According to DFT (PBE), hexagonal AuCo4In3 (space group P-6m2) has a computed band-gap energy of 0.00 eV.

According to DFT (r2SCAN), ZrO2 (space group P42/nmc) has an incompressibility of 190 GPa. Measurements on ZrO2 (phase not stated) find a bulk modulus of 212 GPa.